DFT (LDA) predicts that C31H16Br2N9 (No. 2) (at 1.5 GPa) (remark: doubtful: the gap is so narrow that the bands may be crossed or inverted) has a calculated energy band gap of 0.06 eV.
GFN1-xTB (tight binding) predicts that GaAl5P4As2 (No. 8) has a shear modulus (VRH average) of 35.17 GPa, a Young's modulus (Voigt–Reuss–Hill average) of 90.01 GPa, a Hill-averaged Poisson ratio of 0.280, an empirically estimated Vickers hardness of 5.310 GPa, an aggregate compressional wave velocity VP of 6.132 km s⁻¹ and a transverse elastic wave velocity in the polycrystal of 3.391 km s⁻¹.
hybrid DFT (HSE06) gives Ca2MnSbO6 (No. 12) (sheared by +2.4% between the [001] and [010] axes) (remark: not the ground state) a conduction-band effective mass of 1.36 m₀.
DFT (LDA) gives Cs2KVBr6 (No. 225) (ferromagnetic (001) sheets with alternating magnetization) a largest on-site spin moment of 1.906 μB.